Calculated properties

Ti2AlC [P63/mmc], Y migration by the vacancy mechanism, on Al's site, paired with a vacancy of Al by PBEsol on r2SCAN geometries (remark: the same calculation in r2SCAN missed its lab check; diffusion in real samples may be far faster) → activation energy of diffusion with equilibrium vacancies (against bulk Al) 3.87 eV
titanium disilicide [Fddd], vacancy-mediated cobalt diffusion, starting from Co on Si's site and a vacancy of Si, whose lowest pair has Co moved to Ti's site, axes a < b < c, rich limits set by the pure elements or spontaneous vacancies, ignoring other compounds by optB86b-vdW on r2SCAN geometries (remark: the same calculation in r2SCAN missed its lab check; an upper bound; diffusion in real samples may be far faster) → activation energy of diffusion with equilibrium vacancies (Ti-rich) 1.95 eV, activation energy of diffusion with equilibrium vacancies (Si-rich) 2.78 eV
ruthenium aluminide [Pm-3m], vacancy-mediated zirconium diffusion, on Al's site, paired with a vacancy of Al, rich limits set by the pure elements or spontaneous vacancies, ignoring other compounds by RPBE on r2SCAN geometries (remark: the same calculation in r2SCAN missed its lab check; a structure wasn't relaxed in its final electronic state; an upper bound; the vacancy wasn't relaxed in its final electronic state; diffusion in real samples may be far faster) → activation energy of diffusion with equilibrium vacancies (Ru-rich) 5.15 eV, activation energy of diffusion with equilibrium vacancies (Al-rich) 6.41 eV
Nb2N [P-31m], Na migration by the vacancy mechanism, on Nb's site, paired with a vacancy of Nb, rich limits set by the pure elements or spontaneous vacancies, ignoring other compounds by optB86b-vdW on r2SCAN geometries (remark: the same calculation in r2SCAN missed its lab check; diffusion in real samples may be far faster) → activation energy of diffusion with equilibrium vacancies (Nb-rich) 6.28 eV, activation energy of diffusion with equilibrium vacancies (N-rich) 4.71 eV
NiAl [Pm-3m], Nb migration by the vacancy mechanism, on Al's site, paired with a vacancy of Al, rich limits set by the pure elements or spontaneous vacancies, ignoring other compounds by optB86b-vdW on r2SCAN geometries (remark: the same calculation in r2SCAN missed its lab check; an upper bound; diffusion in real samples may be far faster) → activation energy of diffusion with equilibrium vacancies (Ni-rich) 2.36 eV, activation energy of diffusion with equilibrium vacancies (Al-rich) 3.43 eV
Mo3Al [Pm-3n], V migration by the vacancy mechanism, on Mo's site, paired with a vacancy of Mo, rich limits set by the pure elements or spontaneous vacancies, ignoring other compounds by optB86b-vdW on r2SCAN geometries (remark: the same calculation in r2SCAN missed its lab check; an upper bound; diffusion in real samples may be far faster) → activation energy of diffusion with equilibrium vacancies (Mo-rich) 6.35 eV, activation energy of diffusion with equilibrium vacancies (Al-rich) 6.05 eV
HfB2 [P6/mmm], Mn migration by the vacancy mechanism, on Hf's site, paired with a vacancy of Hf, rich limits set by the pure elements or spontaneous vacancies, ignoring other compounds by r2SCAN (remark: this method missed its lab check; may not be converged with the cell's size; diffusion in real samples may be far faster) → activation energy of diffusion with equilibrium vacancies (Hf-rich) 10.20 eV, activation energy of diffusion with equilibrium vacancies (B-rich) 6.99 eV
silver [Fm-3m], vacancy-mediated bismuth diffusion, on Ag's site, paired with a vacancy of Ag by PBEsol on r2SCAN geometries (remark: the same calculation in r2SCAN missed its lab check on differences between solutes) → activation energy of diffusion with equilibrium vacancies 1.54 eV, activation energy of diffusion at a fixed vacancy concentration 0.55 eV
zirconium diboride [P6/mmm], vacancy-mediated potassium diffusion, on Zr's site, paired with a vacancy of Zr, rich limits set by the pure elements or spontaneous vacancies, ignoring other compounds by RPBE on r2SCAN geometries (remark: the same calculation in r2SCAN missed its lab check; may not be converged with the cell's size; diffusion in real samples may be far faster) → activation energy of diffusion with equilibrium vacancies (Zr-rich) 10.19 eV, activation energy of diffusion with equilibrium vacancies (B-rich) 7.20 eV
tantalum hemicarbide [P-3m1], vacancy-mediated cadmium diffusion, on Ta's site, paired with a vacancy of Ta, rich limits set by the pure elements or spontaneous vacancies, ignoring other compounds by RPBE on r2SCAN geometries (remark: the same calculation in r2SCAN missed its lab check; diffusion in real samples may be far faster) → activation energy of diffusion with equilibrium vacancies (Ta-rich) 7.90 eV, activation energy of diffusion with equilibrium vacancies (C-rich) 6.91 eV
ruthenium monosilicide [Pm-3m], vacancy-mediated chromium diffusion, on Ru's site, paired with a vacancy of Ru, rich limits set by the pure elements or spontaneous vacancies, ignoring other compounds by PBEsol on r2SCAN geometries (remark: the same calculation in r2SCAN missed its lab check; may not be converged with the cell's size; an upper bound; sensitive to the numerical settings; diffusion in real samples may be far faster) → activation energy of diffusion with equilibrium vacancies (Ru-rich) 5.29 eV, activation energy of diffusion with equilibrium vacancies (Si-rich) 4.37 eV
rhenium [P6_3/mmc], vacancy-mediated beryllium diffusion, on Re's site, paired with a vacancy of Re by PBEsol on r2SCAN geometries (remark: the same calculation in r2SCAN missed its lab check on differences between solutes) → activation energy of diffusion with equilibrium vacancies 4.88 eV, activation energy of diffusion at a fixed vacancy concentration 1.38 eV
titanium trialuminide [I4/mmm], vacancy-mediated antimony diffusion, on Al's site, paired with a vacancy of Al, rich limits set by the pure elements or spontaneous vacancies, ignoring other compounds by PBEsol on r2SCAN geometries (remark: the same calculation in r2SCAN missed its lab check; an upper bound; diffusion in real samples may be far faster) → activation energy of diffusion with equilibrium vacancies (Ti-rich) 2.52 eV, activation energy of diffusion with equilibrium vacancies (Al-rich) 3.06 eV
niobium carbide [Fm-3m], vacancy-mediated rhodium diffusion, on Nb's site, paired with a vacancy of Nb, rich limits set by the pure elements or spontaneous vacancies, ignoring other compounds by optB86b-vdW on r2SCAN geometries (remark: the same calculation in r2SCAN missed its lab check; diffusion in real samples may be far faster) → activation energy of diffusion with equilibrium vacancies (Nb-rich) 7.73 eV, activation energy of diffusion with equilibrium vacancies (C-rich) 7.61 eV
tungsten [Im-3m], vacancy-mediated calcium diffusion, on W's site, paired with a vacancy of W by optB86b-vdW on r2SCAN geometries (remark: the same calculation in r2SCAN missed its lab check on differences between solutes) → activation energy of diffusion with equilibrium vacancies 4.70 eV, activation energy of diffusion at a fixed vacancy concentration 1.42 eV
AlOs [Pm-3m], vacancy-mediated molybdenum diffusion, on Al's site, paired with a vacancy of Al, rich limits set by the pure elements or spontaneous vacancies, ignoring other compounds by optB86b-vdW on r2SCAN geometries (remark: the same calculation in r2SCAN missed its lab check; diffusion in real samples may be far faster) → activation energy of diffusion with equilibrium vacancies (Os-rich) 6.90 eV, activation energy of diffusion with equilibrium vacancies (Al-rich) 7.63 eV
VN [P-6m2], Mn migration by the vacancy mechanism, on N's site, paired with a vacancy of N, rich limits set by the pure elements or spontaneous vacancies, ignoring other compounds by PBEsol on r2SCAN geometries (remark: the same calculation in r2SCAN missed its lab check; a lower path may be missing; diffusion in real samples may be far faster) → activation energy of diffusion with equilibrium vacancies (V-rich) 3.96 eV, activation energy of diffusion with equilibrium vacancies (N-rich) 6.72 eV
molybdenum monocarbide [P-6m2], vacancy-mediated gold diffusion, on C's site, paired with a vacancy of C, rich limits set by the pure elements or spontaneous vacancies, ignoring other compounds by optB86b-vdW on r2SCAN geometries (remark: the same calculation in r2SCAN missed its lab check; an upper bound; diffusion in real samples may be far faster) → activation energy of diffusion with equilibrium vacancies (Mo-rich) 3.86 eV, activation energy of diffusion with equilibrium vacancies (C-rich) 4.31 eV
TiSi [Pnma], V migration by the vacancy mechanism, on Ti's site, paired with a vacancy of Ti, axes b < c < a, rich limits set by the pure elements or spontaneous vacancies, ignoring other compounds by PBEsol on r2SCAN geometries (remark: the same calculation in r2SCAN missed its lab check; diffusion in real samples may be far faster) → activation energy of diffusion with equilibrium vacancies (Ti-rich) 6.78 eV, activation energy of diffusion with equilibrium vacancies (Si-rich) 5.07 eV
AlSc [Pm-3m], vacancy-mediated niobium diffusion, on Al's site, paired with a vacancy of Al, rich limits set by the pure elements or spontaneous vacancies, ignoring other compounds by PBEsol on r2SCAN geometries (remark: the same calculation in r2SCAN missed its lab check; the whole cell distorts, so it may depend on the cell's size; an upper bound; diffusion in real samples may be far faster) → activation energy of diffusion with equilibrium vacancies (Sc-rich) 3.48 eV, activation energy of diffusion with equilibrium vacancies (Al-rich) 4.41 eV
divanadium nitride [P-31m], vacancy-mediated silver diffusion, on V's site, paired with a vacancy of V, rich limits set by the pure elements or spontaneous vacancies, ignoring other compounds by r2SCAN (remark: this method missed its lab check; diffusion in real samples may be far faster) → activation energy of diffusion with equilibrium vacancies (V-rich) 5.07 eV, activation energy of diffusion with equilibrium vacancies (N-rich) 3.42 eV
zirconium carbide [Fm-3m], vacancy-mediated nickel diffusion, on Zr's site, paired with a vacancy of Zr, rich limits set by the pure elements or spontaneous vacancies, ignoring other compounds by RPBE on r2SCAN geometries (remark: the same calculation in r2SCAN missed its lab check; a lower path may be missing; diffusion in real samples may be far faster) → activation energy of diffusion with equilibrium vacancies (Zr-rich) 8.37 eV, activation energy of diffusion with equilibrium vacancies (C-rich) 7.50 eV
hafnium carbide [Fm-3m], vacancy-mediated nickel diffusion, on C's site, paired with a vacancy of C, rich limits set by the pure elements or spontaneous vacancies, ignoring other compounds by RPBE on r2SCAN geometries (remark: the same calculation in r2SCAN missed its lab check; diffusion in real samples may be far faster) → activation energy of diffusion with equilibrium vacancies (Hf-rich) 2.72 eV, activation energy of diffusion with equilibrium vacancies (C-rich) 3.84 eV
RhSi [Pnma], Ag migration by the vacancy mechanism, on Rh's site, paired with a vacancy of Rh, axes b < a < c, rich limits set by the pure elements or spontaneous vacancies, ignoring other compounds by optB86b-vdW on r2SCAN geometries (remark: the same calculation in r2SCAN missed its lab check; an upper bound; diffusion in real samples may be far faster) → activation energy of diffusion with equilibrium vacancies (Rh-rich) 5.39 eV, activation energy of diffusion with equilibrium vacancies (Si-rich) 3.82 eV